Calculated properties

InGaPAs (P3m1), [0001] axis strained uniaxially by +2.25% / GW (G0W0@PBE) / theoretical minimum direct band gap: 0.688 eV